GGA-PBEsol predicts that ThFe4Al8 [I4/mmm, no. 139] has a frequency of the lowest Γ-point optical mode (negative values denote imaginary frequencies) of 107.0 cm⁻¹.

PBE+D3(BJ) predicts that SnO [Pmn21, no. 31] has a mh* (harmonic average over directions) of 0.895 m_e.

PBE+D3 predicts that In2GaP2As [Imm2] (+1.5% biaxial strain in the (001) plane, other dimensions held) has a strain energy per atom of 4.936 meV atom⁻¹ and an average in-plane normal stress (+ tensile, − compressive) of 1.945 GPa.

DFT-LDA predicts that SiC3 [P-4m2, no. 115] (+4.5% biaxial strain in the (001) plane) has a strain energy per atom of 57.14 meV atom⁻¹ and an average in-plane normal stress (+ tensile, − compressive) of 24.28 GPa.

GGA-PBE gives Ta2O5 [Pmm2] (+2% biaxial strain in the (100) plane) a first-shell O bond distance (max.) of 2.275 Å and an out-of-plane strain normal to (100) of -0.331 %.

GGA-PBEsol predicts that luzonite-type In0.75Ga0.25As [P-43m, no. 215] has a mean atomic volume of 26.8 A^3/atom.

GGA-PBE predicts that Pb3Si5 [Pmm2, no. 25] (+2% biaxial strain in the (001) plane) (remark: doubtful) has a strain energy per atom of 4.161 meV atom⁻¹.

GGA-PBEsol predicts that rock-salt AgF (-1% biaxial strain in the (110) plane) has an average electron speed at the Fermi level of 2.168 10⁵ m/s, a strain energy per atom of -0.197 meV atom⁻¹ and an average in-plane normal stress (+ tensile, − compressive) of 0.114 GPa.

PET-OMat-S (machine-learned potential) gives Bi3As [Cm, no. 8] (remark: without LO-TO splitting) a highest-frequency Γ mode without LO–TO splitting of 149 cm⁻¹.

PET-MAD-S 1.6 (machine-learned potential) gives ordered Hf0.5Zr0.5O2 [P-4m2, no. 115] (+1.6% biaxial strain in the (001) plane) a strain energy per atom of 10.25 meV atom⁻¹ and an average in-plane normal stress (+ tensile, − compressive) of 8.948 GPa.

PBE+D3(BJ) gives InBNSb [Cm] (at 1 GPa) a first-shell In bond distance (max.) of 2.372 Å and a relative change in volume ΔV/V0 of -3.087 %.

GGA-PBEsol predicts that gamma-CuI [F-43m, no. 216] (-0.75% biaxial strain in the (111) plane) has a cell parameter a of 5.925 Å, a density ρ of 6.081 g/cm^3, a ⟨dNN⟩ of 2.565 Å, a shortest I–X distance (X in the first shell) of 2.565 Å, a first-shell I bond distance (max.) of 2.567 Å and an out-of-plane strain normal to (111) of 0.624 %. When unstrained CuI (marshite, F-43m) is measured, the density is 5.62 g/cm³ (298 K). When unstrained CuI (marshite, sphalerite type, F-43m) is measured, a = 6.051 Å (299 K, X-ray diffraction).

GGA-PBEsol gives TiIn [P4/mmm, no. 123] a Debye characteristic temperature from elastic data of 364.7 K.

GFN1-xTB (tight binding) predicts that Si7C [P-43m, no. 215] has an average DOS within approximately ±0.2 eV of the Fermi level of 0.144 states/eV per atom.

PET-MAD-S 1.6 (machine-learned potential) gives Sn2Si2CGe3 [R3m, no. 160] (-2% biaxial strain in the (0001) plane) a strain energy per atom of 8.534 meV atom⁻¹ and an average in-plane normal stress (+ tensile, − compressive) of -3.311 GPa.

PBE+U gives Mg2TiGeO6 [R3, no. 146] (-2.4% biaxial strain in the (10-10) plane) a me* of 1.43 m_e.

SevenNet-l3i5 (machine-learned potential) predicts that Ba2TiPbO6 [Amm2, no. 38] has a mean atomic volume of 15.3 A^3/atom.

PET-OMAD-S (machine-learned potential) predicts that Ta2Mo [P-3m1, no. 164] (remark: without LO-TO splitting) has a highest-frequency Γ mode without LO–TO splitting of 194 cm⁻¹.

r²SCAN gives LaMn5Co2O12 [C2/m] a total magnetic moment per atom of 1.25 μB/atom.

GGA-PBEsol gives LaTaO4 [P2/c, no. 13] (+1% uniaxial strain along [001]) a me* of 1.65 m_e.

GGA-PBEsol predicts that CuNb [Cmcm, no. 63] has an average DOS within approximately ±0.2 eV of the Fermi level of 0.789 states/eV per atom.

GGA-PBE predicts that Fe5Co8C4 [Cmmm, no. 65] has a mean atomic volume of 9.7 A^3/atom.

GGA-PBE predicts that ordered Ta1.5Nb0.5O5 [Pm, no. 6] (+1.2% biaxial strain in the (001) plane) has a computed smallest direct gap of 2.741 eV.

GGA-PBE predicts that In2Si2O7 [C2/m, no. 12] (+0.75% biaxial strain in the (100) plane) (remark: doubtful) has a mh* (harmonic average over directions) of 2.175 m_e.